{"compound": "the aqueous cleavage of the Si-Si bond of Si(OH)-Si under the dimer of a nine-atom cage cut from Si(100) and capped with H (a cluster model of silicon) by F⁻", "system": "3 further explicit waters, etchant at 1 mol/L, associative path", "method": "ωB97M-V/SMD//B3LYP-D4", "remark": "this method missed its lab check", "Gibbs energy barrier at 25 °C (largest rise from the reactants or any minimum reached first) [kJ/mol]": 48.7, "log10 of the Eyring rate per bond in s⁻¹ (25 °C, 1 mol/L of etchant)": 4.3, "log10 of the second-order Eyring rate constant per bond in L mol⁻¹ s⁻¹ (25 °C, dilute limit)": 4.3}
{"compound": "gas-phase dissociative ionization e⁻ + SeH(SiMe3) → Se(SiMe3) + H⁺ + 2 e⁻", "method": "CCSD(T)//ωB97X-D3(BJ)", "remark": "not checked against measurements", "thermochemical threshold energy at 0 K [eV]": 16.89}